First-principles data

r2SCAN-L gives Ta3Nb2Au(101) surface (P4/mmm, no. 123) (12.6-Å-thick slab) a density of states within about 0.2 eV of the Fermi level of 0.976 states/eV per atom.